crystal; case; method; remark; segregation energy from the same sort of site in bulk CoSi2 (negative if bound) (most stable site) [eV]
Mo substituting for Co at the Σ5 (310)[001] symmetric tilt grain boundary in fluorite CoSi2; 1.12 solute atoms per nm²; PBEsol; "not checked against measurements; a lower structure may exist; a lower, rearranged form isn't counted"; -2.06